## perovskite modification of GdScO3, (111) film at -2% biaxial strain, space group P21/c, pseudocubic axes a ≤ b ≤ c
DFT (LDA) results
remark: the same calculation in PBEsol on the r2SCAN+rVV10 structure missed its lab check
electronic dielectric constant along a: 4.69
b-axis optical permittivity: 4.98
c-axis electronic dielectric constant: 4.98